DFT results

At the HSEsol level, EuPd3 (Pm-3m) shows a mean density of states in a window of roughly ±0.2 eV centred on E_F of 0.555 states/eV per atom, a spin polarization ratio near the Fermi energy of 59.47 % and a highest spin magnetic moment among all atomic sites of 6.153 Bohr magnetons.
According to DFT (r2SCAN), a Pb-for-Ti substitution (Pb_Ti) (14-fold site) in orthorhombic Ti4GeN2 (Cmcm, no. 63) (substitution level 1/24) has an energy of substitution of 5.14 eV.